Computed values

Task: estimate the r²SCAN result for SrGa2Te4 (I422, no. 97).
Answer: magnetic moment 0.00 μB/atom